Calculated properties

Compound; System; Functional; Remark; Result
F/NH-terminated amorphous Si3N4 (4.3 F nm⁻², 4.3 NH nm⁻²); reaction F* + aniline → NHPh* + HF, cell footprint 1.16 nm², gas pressure set to 10 Pa; transition-state theory on ωB97M-V//r2SCAN+rVV10; "r2SCAN+rVV10 missed its lab check on sticking probabilities; its edge-sharing tetrahedra may be unusually reactive; one patch of a glass that a learned potential made; the slab has a lower form; with estimated vibrations"; "log10 of the site-normalised net rate (s⁻¹) at 150 °C, parallel reactions not considered -9.2; log10 of the site-normalised net rate (s⁻¹) at 250 °C, parallel reactions not considered -7.7; log10 of the site-normalised net rate (s⁻¹) at 350 °C, parallel reactions not considered -6.7; log10 of the site-normalised net rate (s⁻¹) at 450 °C, parallel reactions not considered -5.9"
third transition state in the aqueous cleavage of the Si-O bond of Si(OH)2-O in the ring Si(OH)2O(Si(OH)2O)2 (a cluster model of strained SiO2) by HF with H3O⁺; "3 further explicit waters, etchant at 1 mol/L, its parts already together, associative path; at this point: Si-O breaks"; ωB97M-V/SMD//B3LYP-D4; -; "Si-O Wiberg bond order (bond to the leaving group) 0.23; intrinsic atomic orbital partial charge on the central silicon atom 1.96 e; q_IAO(leaving O) -0.87 e"